crystal	space group	system	theory	remark	substitution energy E_sub [eV]
RuZr₅	#123	Y incorporated on the Zr sublattice (Y(Zr)) (site 3 of 3), substituted fraction x = 1/20	PET-MAD-S 1.6 (machine-learned potential)	-	0.33
Y₅Si₃	#193	Ta incorporated on the Y sublattice (Ta(Y)) (15-fold site), substituted fraction x = 1/20	HSE06	-	2.11
HfNbZn2	P4/mmm	Ta substituting for Hf, 1 in 8	r2SCAN+SOC	doubtful: it includes the strain energy of another functional's geometry	0.37
Ag₂Mg₆Sr	#123	K incorporated on the Sr sublattice (K(Sr)), substituted fraction x = 1/4	OFR2	-	1.31
InCu₂BaS₄	#121	Al incorporated on the In sublattice (Al(In)), substituted fraction x = 1/4	PET-OMAD-S (machine-learned potential)	-	-1.33
K2TlInO4	P2/m	Cd substituting for Tl, 1 in 6	HSE06	-	0.82
BSi₂P	#122	Ga incorporated on the B sublattice (Ga(B)), substituted fraction x = 1/10	PET-OMat-S (machine-learned potential)	-	1.42
In₂AuNi₂	#156	Pt incorporated on the Au sublattice (Pt(Au)) (6-fold site), substituted fraction x = 1/6	PBEsol	-	-0.07
MgB₇	#74	Ge incorporated on the B sublattice (Ge(B)) (site 5 of 5), substituted fraction x = 1/56	HSE06	doubtful: the cell isn't fully relaxed	4.16
Al₂GaZr	#123	Hf incorporated on the Zr sublattice (Hf(Zr)), substituted fraction x = 1/8	r2SCAN	-	0.41
CdPbSe₂	#160	P incorporated on the Se sublattice (P(Se)) (3-fold site), substituted fraction x = 1/14	r2SCAN+rVV10	-	2.40
ZnAs2	P21/c	Cd substituting for Zn (site 1 of 2), 1 in 16	N12	doubtful: it includes the strain energy of another functional's geometry	0.50
Nb₆Mg₃O₁₁	#164	Pd incorporated on the Nb sublattice (Pd(Nb)), substituted fraction x = 1/12	MACE-MPA-0 (machine-learned potential)	-	2.65
PtIr₃Ge₄	#6	Cu incorporated on the Ir sublattice (Cu(Ir)) (site 1 of 3), substituted fraction x = 1/12	PBEsol	-	0.26
Ag₂SrSiTe₄	#23	Ga incorporated on the Si sublattice (Ga(Si)), substituted fraction x = 1/4	HSE06	doubtful: it includes the strain energy of another functional's geometry	-0.57
Ge3Si	Pmm2	In substituting for Ge (next to 4 Ge), 1 in 24	r2SCAN	-	0.68